Computed values

| crystal | theory | facet-to-facet variation in work function [meV] | surface stress (mean) [N/m] |
|---|---|---|---|
| AuIn2 (C1) system at a degree of In richness of 0.25 | PBE | 140 | 0.628 |